Computed values

formula & theory & remark & φ$_{Bn}$ [eV] & φ$_{Bp}$ [eV] \\
\hline
hexagonal YGa$_2$(0001) on top of HfO$_2$(100) (Pca2$_1$) & r²SCAN+rVV10 with HSE06 band edges & this method failed a lab check: a barrier's change between two metals on one substrate & 1.12 & 4.92 \\